Computed values

La$_{12}$Ag$_2$AuZn$_6$Al$_3$ in #12 was studied in HSE06 hybrid DFT (remark: doubtful: it includes the strain energy of another functional's geometry), where its E$_{mix}$ (ref. La$_4$AgZn$_2$Al and La$_4$AuZn$_2$Al, both C2/m) equals -1.157 meV per atom.